First-principles data

r2SCAN+rVV10 shifted to the HSE06 gap run on C22H16F6O2S2 (P-1, no. 2) finished: photon energy hν at the 1 per micron onset of direct absorption = 3.10 eV, computed E_onset − Eg = 0.01 eV, photon energy hν at the 10 per micron onset of direct absorption = 3.15 eV, α_dir(589 nm) = 0.00 per μm, maximum theoretical PV efficiency for a 0.5-micrometer-thick absorber (direct absorption only) = 2.6 %
r2SCAN shifted to the HSE06 gap run on K2OsCdH6 (P-3m1) finished: photon energy hν at the 1 per micron onset of direct absorption = 3.73 eV, computed E_onset − Eg = 0.54 eV, photon energy hν at the 10 per micron onset of direct absorption = 5.20 eV, α_dir(589 nm) = 0.00 per μm, maximum theoretical PV efficiency for a 0.5-micrometer-thick absorber (direct absorption only) = 0.4 %